DFT results

Sc4Rh3Cu (P4/mmm) was studied in DFT (PBEsol), where its average volume per atom equals 16.4 Å3/atom. Within BEEF-vdW, Fe4Pt3Ni2 (C2/m) (remark: doubtful: it includes the strain energy of another functional's geometry) is found to have an E_f of -0.13 eV per atom. H4FeO2Br2 (C2/m) (uudd state) was studied in DFT-LDA, where its calculated band gap equals 0.00 eV. ScInAlN3 (P3m1) (under uniaxial strain of -2.4% in the [0001] direction) was studied in r2SCAN meta-GGA, where its hole conductivity effective mass (directional harmonic mean) equals 0.577 m_0, its E_strain equals 3.477 meV/atom and its uniaxial stress (+ tensile, − compressive) equals -3.060 GPa. cubic perovskite BaBiO3 (P = 6 GPa) was studied in OFR2, where its R at 589 nm equals 2.133 %, its refractive index at a wavelength of 589 nm equals 1.331, its optical extinction coefficient at a wavelength of 589 nm equals 0.079, its refractive index at a wavelength of 193 nm equals 2.316 and its optical extinction coefficient at a wavelength of 193 nm equals 1.037. Ga2Al5P7 (R3m) (under uniaxial strain of -1% in the [11-20] direction) was studied in r2SCAN meta-GGA, where its calculated min. direct gap equals 2.466 eV. C6H16Al2Cl4N2 (P-1) (P = 1.5 GPa) was studied in DFT-LDA, where its electron effective mass equals 0.88 m_0. Fe3Mn2PdNi6 (Pmm2) was studied in MACE-MPA-0 (machine-learned potential), where its average volume per atom equals 11.8 Å3/atom. Within r2SCAN meta-GGA, GaB2As3 (P63mc) (-1% biaxial strain parallel to (0001)) is found to have an E_strain of 2.803 meV/atom and an average in-plane stress (tensile positive) of -2.691 GPa. beta-InSe (+1% biaxial strain parallel to (0001)) was studied in rev-vdW-DF2, where its average volume per atom equals 30.5 Å3/atom. CoIn4 (Im-3m) was studied in PET-OMat-S (machine-learned potential), where its longitudinal sound velocity vl (polycrystalline) equals 3.582 km/s, its vt (polycrystal) equals 1.857 km/s and its Debye temperature from elastic constants equals 216.4 K. Within DFT-LDA, C4H12Br4CuN2 (C2/c) is found to have an average volume per atom of 11.2 Å3/atom.